MACE-MPA-0 (machine-learned potential) run on Ti₄In₂CO [P3̄m1, trigonal], biaxial ε∥ = -0.5%, (0001) plane finished: E_strain = 0.571 meV/atom, ⟨σ∥⟩ (tension positive) = -1.190 GPa
SevenNet-0 (machine-learned potential) run on LaCu₂InO₄ [C2/m, monoclinic], biaxial ε∥ = -2%, (001) plane finished: E_strain = 5.150 meV/atom, ⟨σ∥⟩ (tension positive) = -2.579 GPa
PET-OMat-S+D3(BJ) (machine-learned potential) run on Sc₄InN₅ [I4/m, tetragonal], (001) biaxial strain, ε∥ = +2%, ε⊥ = 0 finished: E_strain = 12.88 meV/atom, ⟨σ∥⟩ (tension positive) = 8.390 GPa
optB88-vdW run on GeBi₂Te₄ [R3m, rhombohedral], biaxial ε∥ = -1.5%, (0001) plane finished: E_strain = 2.999 meV/atom, ⟨σ∥⟩ (tension positive) = -0.936 GPa
GGA-PBEsol run on RuCo₆Ni [Pm, monoclinic], -2.25% axial strain along [001] at fixed cross-section (remark: doubtful) finished: E_strain = 8.056 meV/atom
GGA-PBEsol run on AlBN2 [Cm], -0.8% biaxial strain in the (100) plane finished: E_strain = 2.017 meV/atom, ⟨σ∥⟩ (tension positive) = -4.337 GPa
EAM (force field) run on FeCu₃ [P4/mmm, tetragonal], biaxial ε∥ = +1.2%, (001) plane (remark: doubtful) finished: E_strain = 0.770 meV/atom, ⟨σ∥⟩ (tension positive) = 0.799 GPa
PBE+D3(BJ) run on laitakarite (Bi4Se3) [R-3m], +2% biaxial strain in the (11-20) plane finished: E_strain = 4.710 meV/atom, ⟨σ∥⟩ (tension positive) = 1.266 GPa
GGA-PBEsol run on Ba2OS [R-3m], -1% biaxial strain in the (0001) plane finished: E_strain = 1.687 meV/atom, ⟨σ∥⟩ (tension positive) = -0.979 GPa
GFN1-xTB (tight binding) run on Al₈As₇Sb [Pm, monoclinic], uniaxial strain ε = +1.2% along [010] finished: E_strain = 0.692 meV/atom, uniaxial stress (tension positive) = 0.795 GPa
GGA-PBE run on GaAlO₃ [R3̄, rhombohedral], biaxial ε∥ = -1.6%, (0001) plane finished: E_strain = 7.546 meV/atom, ⟨σ∥⟩ (tension positive) = -8.207 GPa
r2SCAN meta-GGA run on wurtzite AlAs, biaxial ε∥ = +1.5%, (0001) plane finished: E_strain = 5.455 meV/atom, ⟨σ∥⟩ (tension positive) = 2.529 GPa